| Compound | System | Functional | Remark | Result |
|---|---|---|---|---|
| a regular Si-Si bond near the interface of SiO2 on relaxed Si0.25Ge0.75(001) | 0.7 Å into the Si0.25Ge0.75 from interface 2, total charge 0, reaction: Si-Si + NH3 → Si-NH2 + H-Si | HISS | one path at one site in one model; an end point may not be fully relaxed; the path dips below its start; not checked against measurements | energy of the initial state relative to the neutral site alone and NH3 in the gas 0.66 eV |
| O vacancy near the interface of SiO2 on Si-strained Si0.75Ge0.25(001) | 0.9 Å into the Si0.75Ge0.25 from interface 1, total charge 0, reaction: among the atoms of Si-Si + NH3, a step that breaks N-H and forms Si-H | HISS | one path at one site in one model; not checked against measurements | energy of the initial state relative to the neutral site alone and NH3 in the gas -0.16 eV; energy of the final state relative to the neutral site alone and NH3 in the gas -0.71 eV |